DFT results

* ordered Ga0.875Al0.125As in F-43m, antimony-for-gallium substitution, ordered alloy, Wyckoff position 4a, coordinated by 4 As at an average distance of 2.46 Å: HSE06 hybrid DFT shortest Sb–As bond length, q = +2 2.59 Å, off-centre displacement of the Sb atom at charge +2 0.02 Å, shortest Sb–As bond length, q = 0 2.67 Å, off-centre displacement of the Sb atom at charge 0 0.47 Å